| crystal | symmetry | theory | remark | result |
|---|---|---|---|---|
| Mo3Si/Si(001) interface | - | DFT (r2SCAN) | - | specific interface energy γi 1.53 J m-2 |
| Zr5Si3/ZnS(110) interface | - | r2SCAN with HSE06 band edges | this method failed a lab check: a barrier's change between two contacts on one III–V crystal; this method failed a lab check: a barrier's change between two nitrides or other such compounds on Si or Ge | Schottky barrier to the conduction band 1.04 eV; Schottky barrier to the valence band 2.32 eV |
| BaSnO3(100)/orthorhombic SrZrO3(010) interface | - | r2SCAN+rVV10 with HSE06 band edges | - | VBO (BaSnO3 − SrZrO3) -0.0628 eV; CBO (BaSnO3 − SrZrO3) -2.78 eV |
| BaNiO3(10-10) covered by SrCl2(111) | - | r2SCAN+rVV10 | - | interface separation energy 0.216 J m-2; shortest nearest-neighbor distance across the interface 3.29 Å; interface dipole potential step ΔV 0.00884 eV |
| Mg3Sb2(0001) covered by CaF2(111) | - | r2SCAN+rVV10 | - | interface separation energy 0.647 J m-2; shortest nearest-neighbor distance across the interface 1.94 Å; interface dipole potential step ΔV -0.997 eV |
| BaCd2P2 | #164 | r2SCAN+rVV10 | - | mean atomic volume 25.3 A^3/atom |
| InSb(110) covered by NaCl(100) | - | r2SCAN+rVV10 | - | interface separation energy 0.165 J m-2; shortest nearest-neighbor distance across the interface 3.33 Å; interface dipole potential step ΔV -0.0448 eV |
| BaAl2Te4(100) covered by MgV2O6(10-1) | - | r2SCAN+rVV10 | - | interface separation energy 0.342 J m-2; shortest nearest-neighbor distance across the interface 2.74 Å; interface dipole potential step ΔV -0.503 eV |
| CdF2(111)/Bi2Ti4O11(20-1) interface | - | r2SCAN+rVV10 with HSE06 band edges | - | VBO (CdF2 − Bi2Ti4O11) -2.53 eV; CBO (CdF2 − Bi2Ti4O11) -0.859 eV |
| CdF2(110) covered by TiW(110) [bcc (110)], coincidence cell 3 | - | r2SCAN+rVV10 | - | shortest nearest-neighbor distance across the interface 2.01 Å; interface dipole potential step ΔV 0.819 eV |
| Fe(110)/trigonal GeO2(10-11) Schottky contact | - | r2SCAN+rVV10 with HSE06 band edges | this method failed a lab check: a barrier's change between two metals on one substrate | Schottky barrier to the conduction band 0.911 eV; Schottky barrier to the valence band 4.52 eV |
| Ba3MgNb2O9(01-11) covered by KZnF3(100) | - | r2SCAN+rVV10 | - | interface separation energy 2.20 J m-2; shortest nearest-neighbor distance across the interface 1.90 Å; interface dipole potential step ΔV 2.01 eV |
| Ta8CoSi3 | Cmme | DFT (r2SCAN) | - | compression modulus 230 GPa |
| BaSi on amorphous HfO2 | - | r2SCAN with HSE06 band edges | a learned potential made the glass; doubtful | Schottky barrier to the valence band 4.54 eV |
| tetragonal HfO2(101) covered by Ru(0001) | - | r2SCAN+rVV10 | this method failed a lab check: work of separation | interface separation energy 1.59 J m-2 |
| KTaO3(110) (cubic perovskite structure) with a Pt(001) overlayer | - | r2SCAN+rVV10 | this method failed a lab check: a work of adhesion's change between two substrates | work of interfacial separation per unit area 1.12 J m-2; adhesion energy Wad (capped at twice the metal's surface energy) 1.12 J m-2; contact angle θ 124 deg |